At the PET-OMAD-S (machine-learned potential) level, ZnO2 (P42/mnm) shows an energy relative to the Pa-3 phase of 522.6 meV per atom.

At the rVV10 level, CO2 (Pbcn, no. 60) shows an energy relative to the Pa-3 phase of 12.72 meV per atom.